Computed values

With harmonic transition-state theory on r2SCAN+rVV10//rev-vdW-DF2, we obtain for the elementary step WCl$_3$* + * → WCl$_2$* + Cl* on tetragonal WSi$_2$(112) with Si termination (remark: the same calculation in rev-vdW-DF2 missed its lab check on barriers) a log10 of the forward rate constant in s⁻¹ (200 °C) of 12.2, a log10 of the forward rate constant in s⁻¹ (300 °C) of 12.2, a log10 of the forward rate constant in s⁻¹ (400 °C) of 12.2 and a log10 of the backward rate constant in s⁻¹ (300 °C, per site at unit coverages) of 7.9. Calculations on a $\mathrm{V_{O}}$-$\mathrm{V_{Si}}$ pair in sinoite (Si$_2$N$_2$O) (charge -1, spin 1/2, about C1 symmetry, nucleus: N with 3 Si at 1.71 to 1.76 Å, 2.66 Å from the atom with the most spin) with DD-PBE0 on HSE06 geometries yield an isotropic ¹⁴N hyperfine coupling a of 8.27 MHz, an axial ¹⁴N hyperfine coupling b (A∥ = a + 2b) of 2.34 MHz, a quadrupole coupling eQVzz/h of ¹⁴N of -2.23 MHz and a net spin on the atom (in its Voronoi cell) of 0.039 electrons. With rev-vdW-DF2, we obtain for CH3 adsorbed on Al/Ni-terminated NiAl(110) precovered with 12.8 Al per nm² (0.94 nm² cell) (remark: the surface itself rearranges) a net Bader charge on the adsorbate of -0.70 e, a work function change on adsorption of 0.16 eV and a highest harmonic wavenumber of the adsorbate of 3014 cm-1. With PBEsol on HSE06 geometries, we obtain for a $\mathrm{Ti_{Si}}$-$\mathrm{V_{N}}$ pair in β-Si$_3$N$_4$ in P6$_3$/m (charge 0, spin 1/2, on the N site with 3 Si at a mean 1.73 Å, about Cs symmetry, nucleus: Si with 3 N at 1.73 to 1.77 Å, 2.66 Å from the atom with the most spin) (remark: the isotropic part lacks core polarization) an isotropic ²⁹Si hyperfine coupling a of -164 MHz and an axial ²⁹Si hyperfine coupling b (A∥ = a + 2b) of -13.4 MHz. With r2SCAN+rVV10, we obtain for (Mg, Hf)-codoped GaN in the rocksalt structure (12.5% and 12.5% of cation sites, respectively) (no applied stress, one SQS realization with cell contents Ga$_{36}$Mg$_6$Hf$_6$N$_{48}$) a volume per cation site of 19.60 Å³. With HSE06 hybrid DFT, we obtain for the $\mathrm{Pb_{W}}$ defect in tungstenite (WS$_2$) in P6$_3$/mmc (remark: a lower state may be missing) a highest stable charge of 0.00 e. With rev-vdW-DF2, we obtain for a 2-atom W cluster on monolayer 1T-PtSe2 (lowest form found, unreacted with the surface) (remark: the same calculation in r2SCAN+rVV10 missed its lab check; rests on an intact structure that is metastable against reacting with the surface; the flat form isn't level) an energy per atom relative to the bulk metal of 4.69 eV and a binding energy per atom against free atoms (positive if bound) of 4.04 eV. With RPBE//r2SCAN+rVV10, we obtain for the reaction Ge2H6(g) → GeH3* + GeH3* (dissociative adsorption; the two halves go to facing atoms of two dimer rows) at whichever two nearby dimer atoms give the lowest path (bare Si and bare Si) on clean (001) surface of silicon with 2×1 periodicity (A = 2.36 nm² per surface cell) (remark: r2SCAN+rVV10 missed its lab check on barriers; a state with two lone dangling bonds may have a lower, spin-polarized form) an activation barrier (from the adsorbed state) of 0.73 eV, a transition-state energy (relative to the separated reactants) of 0.79 eV, a reverse barrier of 2.02 eV and an overall barrier (largest rise from any state to a later one) of 0.79 eV. Calculations on the $\mathrm{Ru_{Al}}$ defect in TiAl$_3$ in I4/mmm (most stable of the symmetry-inequivalent sites) with RPBE on r2SCAN geometries (remark: not checked against measurements) yield a solution energy (against bulk Ru and bulk Al) of 0.31 eV. With r2SCAN meta-GGA, we obtain for an O atom (neighbours In at 2.02 Å (which has 4 O), In at 2.10 Å (6 O), In at 2.24 Å (4 O); 3.09 Å from the defect) at an O vacancy holding one H (charge 0; as H on metal; the missing O was bonded to 1 In, 1 Ga and 1 Zn; nearest metals Ga at 1.6 Å, In at 1.8 Å, Ga at 2.6 Å, Ga at 3.5 Å and Ga at 3.6 Å) in a-InGaZnO$_4$ (remark: not checked against measurements; a learned potential made the glass; the structure isn't a minimum in HSE06; this form is never the stable one in HSE06) an isotropic ¹⁷O hyperfine coupling of -62.9 MHz, a principal ¹⁷O hyperfine value (smallest in size) of -52.1 MHz, a principal ¹⁷O hyperfine value (middle in size) of -52.4 MHz and a principal ¹⁷O hyperfine value (largest in size) of -84.3 MHz. Calculations on the bcc Mo(110) / Al3-terminated C15 Al2Ca(111) junction (lowest layer listed first, 12 and 3 surface cells matched, strain within 2.6%, close-packed rows parallel) with PBEsol + Landauer transport (remark: the same calculation in r2SCAN missed its lab check on sharp joins of pure metals; an idealized interface) yield a specific resistance of 1.86 fΩ m², a mean electron reflection probability (incident from the lower Mo) of 73.1 %, a mean electron reflection probability (incident from the upper Al2Ca) of 46.9 % and a Landauer conductance per area of 0.3230 ×10¹⁵ S/m². With r2SCAN ΔSCF on r2SCAN+rVV10 geometries, we obtain for a surface Ru atom (bonded to 9 Ru, and to Cl and Mo of the adsorbate; 0.1 Å above the adsorbate-free surface's top heavy atom; one of 2 alike) beside intact adsorbed MoCl5 on adsorbate-free Ru(0001) (at a coverage of 0.99/nm²) (remark: its lab check passed, but had no case like this) a core-level Ru 3d5/2 binding energy (from the Fermi level, calibrated to one measured line) of 279.77 eV, a core-level Ru 3d5/2 binding-energy shift (relative to the substrate's own line) of -0.22 eV, an initial-state part of the Ru 3d5/2 shift (relative to the substrate's own line) of -0.18 eV and a final-state (screening) part of the Ru 3d5/2 shift (relative to the substrate's own line) of -0.04 eV. Calculations on the gas-phase reaction W(CO)3 → W(CO)2 + CO with a collision-limit estimate on CCSD(T)//PBE0-D3(BJ) (remark: not checked against measurements) yield a log10 of an upper bound on the high-pressure rate constant in s⁻¹ (200 °C) of -10.3, a log10 of an upper bound on the high-pressure rate constant in s⁻¹ (300 °C) of -5.2 and a log10 of an upper bound on the high-pressure rate constant in s⁻¹ (400 °C) of -1.6. With r2SCAN+rVV10, we obtain for N substituting for O at the 180° domain wall on (110) in ferroelectric orthorhombic (Pca2_1) Hf$_{0.5}$Zr$_{0.5}$O$_2$ (with the tetragonal pattern reversed and the polar layers in register, cations ordered in planes that alternate along c, charge -1, defect at (0.25, 0.25, 0.25) of the non-polar parent's cell, 4-fold O site, one defect per 74 Å² of wall, wall moving with oxygen crossing the cation plane) (remark: not checked against measurements; depends on the cell's width) a barrier for the same area of wall without the defect of 0.245 eV. With PBE0-D3(BJ)//ωB97X-D3(BJ), we obtain for the gas-phase dissociative ionization e⁻ + H2SO4 → HOSO3 + H⁺ + 2 e⁻ (parent molecule: sulfuric acid) (remark: not checked against measurements) a thermochemical threshold energy at 0 K of 18.05 eV. Calculations on the gas-phase reaction Cr(CO)5(PH3) → Cr(CO)4(PH3) + CO with r2SCAN-D4//PBE0-D3(BJ) (remark: this method missed its lab check) yield a bond dissociation enthalpy at 298 K of 190.7 kJ/mol. Calculations on the electron-induced heterolytic cleavage InH$_2$Br → InH$_2$⁺ + Br⁻ in the gas phase with B2GP-PLYP-D3(BJ)//ωB97X-D3(BJ) (remark: not checked against measurements) yield a thermochemical threshold energy at 0 K of 7.10 eV. With r2SCAN meta-GGA, we obtain for amorphous Ta$_{50}$Si$_{20}$N$_{30}$ with one added Ti atom (optimized from starting points in the largest free-volume pockets, avg. over sites) (remark: not checked against measurements; a learned potential made the glass) a solution energy (against bulk Ti) of -1.13 eV. Calculations on O2 adsorbed on Rh(111) precovered with 1.9 acac per nm² (1.57 nm² cell, acac: acetylacetonate) with optB88-vdW//rev-vdW-DF2 (remark: the same calculation in rev-vdW-DF2 missed its lab check on clean surfaces) yield an adsorption energy (negative if bound) of -1.87 eV. With HSE06 on r2SCAN+rVV10 geometries, we obtain for wurtzite AlN co-doped with Zn (33.3% of cation sites) and Ta (16.7% of cation sites) (fully relaxed, one Al$_{24}$Zn$_{16}$Ta$_8$N$_{48}$ SQS, lowest unconstrained polarization switching pathway found for 48 f.u.) (remark: not checked against measurements) a switching barrier of 31.8 meV per formula unit. With binary-encounter-Bethe (BEB) theory on Hartree-Fock orbitals with an ωB97M-V threshold, we obtain for gaseous TeCl(NEtMe) (name: chloro(ethylmethylamido)tellurium) (remark: not checked against measurements) an electron-impact ionization rate coefficient (Maxwellian electrons, kT = 2 eV) of 7.5e-16 m³/s, an electron-impact ionization rate coefficient (Maxwellian electrons, kT = 3 eV) of 4.9e-15 m³/s, an electron-impact ionization rate coefficient (Maxwellian electrons, kT = 5 eV) of 2.8e-14 m³/s and an electron-impact ionization rate coefficient (Maxwellian electrons, kT = 10 eV) of 1.3e-13 m³/s. With harmonic transition-state theory on RPBE//rev-vdW-DF2, we obtain for the reaction CH3CH2CH* → CH3CH2C* + H* on Sc/Si-terminated ScSi(010) (axes c < a < b) (remark: the program warned about an electronic state) a log10 of the forward rate constant in s⁻¹ (200 °C) of 4.8, a log10 of the forward rate constant in s⁻¹ (300 °C) of 6.4, a log10 of the forward rate constant in s⁻¹ (400 °C) of 7.4 and a log10 of the backward rate constant in s⁻¹ (300 °C, per site at unit coverages) of 4.0. Calculations on the gas-phase dissociation CMe4 → CH2tBu + H (parent molecule: neopentane) with r2SCAN-D4//ωB97X-D3(BJ) (remark: not checked against measurements) yield a bond dissociation energy at 0 K of 4.12 eV. Calculations on the etch step (*O)SiF3 + HF(g) + HF(g) → *OH + HF(g) + SiF4(g) (HF breaking the last Si-O back bond, with a second HF as the proton's relay; once the site has reacted with 2 HF) on SiO$_2$(101) (α-cristobalite, 4.9 F/nm²) (simulation cell of 1.63 nm²) with HSE06-D3(BJ)//r2SCAN+rVV10 with a ωB97M-V cluster correction (remark: not checked against measurements; a lower adsorbed state, with the proton already passed, may exist) yield a co-adsorption energy of both molecules before reaction (negative if bound) of -0.85 eV. With rev-vdW-DF2//r2SCAN+rVV10, we obtain for methoxo(methyl)bis(methylcyclopentadienyl)hafnium adsorbed on a full inhibitor layer of acetylacetone (enol) (bound by Hacac + OH* → C5H7O2* + H2O; 3.3 per nm²) on amorphous HfO2 with 6.7 OH per nm² (1.19 nm² cell) (remark: not checked against measurements; one patch of a glass that a learned potential made) a molecular adsorption energy (negative if bound) of -0.67 eV. With PBEsol ΔSCF on r2SCAN+rVV10 geometries, we obtain for a surface Al atom (bonded to 6 Ru and 3 Al, and to Cl of the adsorbate; level with the adsorbate-free surface's top heavy atom) beside reacted AlCl3 (split into AlCl2 (on Ru) and Cl (on Al and Ru)) on bare RuAl(110) (coverage 1.00 per nm²) (remark: its lab check passed, but had no case like this; other products may be lower) a core-level Al 2p3/2 binding-energy shift (relative to the substrate's own line) of 0.82 eV. With r2SCAN + a Boltzmann size-effect model, we obtain for NbPd$_2$ in Immm ((011) single crystal, in-plane transport perpendicular to [100], fully diffuse surface scattering (p = 0)) (remark: not checked against measurements; its bulk resistivity comes from a calculation that missed its lab check) a square-wire resistivity at 295 K (5 nm wide) of 47.1 μΩ cm, a square-wire resistivity at 295 K (10 nm wide) of 32.8 μΩ cm and a square-wire resistivity at 295 K (20 nm wide) of 25.5 μΩ cm. With B2GP-PLYP-D3(BJ)//ωB97X-D3(BJ), we obtain for gaseous Zn(SiMe3)2 (name: bis(trimethylsilyl)zinc) (remark: not checked against measurements) a vertical ionization energy of 7.35 eV, an adiabatic ionization energy of 6.78 eV, an adiabatic electron affinity of 0.05 eV and an anion vertical detachment energy of 0.64 eV. Calculations on the gas-phase dissociative electron attachment e⁻ + AsH2(OiPr) → AsH2⁻ + OiPr with CCSD(T)//ωB97X-D3(BJ) (remark: not checked against measurements) yield a thermochemical threshold energy at 0 K of 1.70 eV. With r2SCAN+rVV10//rev-vdW-DF2, we obtain for SiN(C(CH3)(NCH3))(CH3) adsorbed on Co/Si-terminated CoSi(100) (remark: the same calculation in rev-vdW-DF2 missed its lab check; the slab's lower magnetic state isn't used) a formation energy (against CH4(g), NH3(g), SiH4(g) and H2(g)) of 3.09 eV. Calculations on O2 adsorbed on bare Cu(100) (coverage 0.99 per nm², intact) with RPBE (remark: the same calculation in r2SCAN+rVV10 missed its lab check) yield an adsorption energy (negative if bound) of -1.16 eV. With LAK on r2SCAN geometries, we obtain for a Zn atom (bonded to 5 O; 3.84 Å from the defect) at an O vacancy (charge 0; the missing O was bonded to 3 In; nearest metals In at 2.0 Å, Zn at 2.2 Å, In at 2.4 Å, In at 2.5 Å and In at 2.9 Å) in amorphous In-Ga-Zn oxide (In:Ga:Zn = 5:1:3) (remark: such values missed their lab check; a learned potential made the glass; the structure isn't a minimum in HSE06; it may ionize in a larger cell) a quadrupole coupling C_Q of ⁶⁷Zn of 14.6 MHz.